DFT results

formula & method & result \\
\hline
atom of aluminum dislodged from its site in a GaSb lattice held at +1.3% strain & VASP (LDA) & activation energy E$_{a}$ for return to the lattice site 0.281 eV; volume change due to lattice relaxation around the pair -6.42 Å^3 \\
atom of cadmium dislodged from its site in a GaP lattice held at +0.8% strain & PBEsol with the dimer method & activation energy E$_{a}$ for return to the lattice site 0.220 eV \\